Task: estimate the PBE result for In substituting for Ge in GeSiO4 in Cmmm (under +1.6% of biaxial strain in the (001) plane ({001} on the underlying tetragonal axes), 1 in 4).
Answer: lattice constant a 6.224 angstrom, lattice parameter b 6.301 angstrom, unit-cell parameter c 2.851 angstrom, average bond length at the dopant site (6 nearest neighbors) 2.077 angstrom and relative change in mean atomic volume 2.670 %

Q: What does PBE+D3(BJ) give for neutral V_Ta in ordered Ta0.5Nb0.5Te2 in P-6m2 (cell size N_atoms = 24)?
A: The mean density of states in a window of roughly ±0.4 eV centred on E_F is 0.615 states/eV per atom.

Task: estimate the rSCAN result for the (100) surface of PbFCl-type PrOCl in P4/nmm (4.0 Å film).
Answer: E_vac − E_CBM 4.25 eV

Task: estimate the PBEsol result for the (001) surface of TiGe2O6 in C2/c (5.2 Å film).
Answer: surface formation energy 1.12 J/m²

Task: estimate the PBEsol result for the SrBi2O6 (11-20) surface in P-31m (11.1 Å thick film).
Answer: surface formation energy 1.00 J/m²

Q: What does PBEsol give for the Cd5S2Se2Te (100) surface in I-4m2 (6.5 Å thick film)?
A: The surface formation energy is 0.37 J/m².

Task: estimate the r2SCAN result for Cl_O in MnO in R-3m (site fraction 1/14) (remark: doubtful).
Answer: total magnetization of the cell 0.001 μB and largest local magnetic moment (spin contribution) 4.183 μB

Task: estimate the PBEsol+D3(BJ) result for Na4Br3Cl in Pm-3m.
Answer: calculated E_g 4.55 eV

Q: What does WC give for the zinc-blende AlSb (110) surface (15.2 Å thick film)?
A: The calculated E_g is 0.47 eV.
As measured, bulk AlSb (sphalerite, F-43m) has a band gap of 1.6 eV (298 K).

Q: What does PET-OMat-S (machine-learned potential) give for the TiNiSi (110) surface in F-43m (5.9 Å thick film)?
A: The surface formation energy is 2.26 J/m².

Task: estimate the PBE result for the TaWO4 (010) surface in Cmmm (10.6 Å thick film).
Answer: surface formation energy 1.43 J/m²

Q: What does PBE give for Ta_W in WO3 in Cmcm (biaxial ε_∥ = +2.4% on (010), 12.5% Ta)?
A: The lattice constant a is 5.645 angstrom, the lattice parameter b is 5.421 angstrom, the unit-cell parameter c is 7.718 angstrom, the average bond length at the dopant site (6 nearest neighbors) is 2.007 angstrom and the relative change in mean atomic volume is 0.044 %.

Q: What does rVV10 give for InSbSe3 in R3m?
A: The electron effective mass is 0.25 m₀.

Q: What does PBE give for the (11-20) surface of CdZnSe2 in P3m1 (4.2 Å film)?
A: The surface formation energy is 0.18 J/m².

Q: What does PBE give for a neutral H interstitial in Hf2Zr3N5 in C2/m (30-atom cell)?
A: The mean density of states in a window of roughly ±0.4 eV centred on E_F is 0.307 states/eV per atom.

Task: estimate the HSE06@PBE result for the LaBiOSe2 (101) surface in P4/nmm (7.9 Å thick film).
Answer: calculated E_g 0.83 eV

Q: What does PBEsol give for YPdGe in F-43m?
A: The mean density of states in a window of roughly ±0.2 eV centred on E_F is 1.164 states/eV per atom and the ⟨v_F⟩ is 2.528 10⁵ m/s.

Q: What does PBEsol give for F_O (site 1 of 2) in gamma-Li2BeSiO4 (12.5% F substitution)?
A: The total magnetization of the cell is 1 μB and the largest local magnetic moment (spin contribution) is 0.096 μB.

Q: What does MACE-MPA-0 (machine-learned potential) give for neutral V_Ti in TiTaN2 in P-3m1 (36-atom supercell, elemental reference states)?
A: The defect formation energy is 2.31 eV.

Task: estimate the r2SCAN result for neutral Cd_i in ordered CdAs0.5P1.5 in C2 (cell size N_atoms = 24).
Answer: maximum host-atom displacement 0.215 angstrom

Task: estimate the r2SCAN result for Zn4S3O in Pm-3m (remark: doubtful: it includes the strain energy of another functional's geometry).
Answer: energy of mixing ΔE_mix (reference states: ZnO and ZnS, both in space group Fm-3m) 166.8 meV per atom

Task: estimate the r2SCAN result for the Nb2RuPt (110) surface in P4/mmm (6.0 Å thick film).
Answer: mean density of states in a window of roughly ±0.2 eV centred on E_F 0.970 states/eV per atom

Q: What does HSE06@PBE give for the Sr2HfSiO6 (110) surface in Fm-3m (10.9 Å thick film)?
A: The calculated E_g is 2.90 eV.

Q: What does PW91 give for a 2D sheet of GaSe (biaxial strain ε_∥ = +2%)?
A: The ionization energy is 5.80 eV.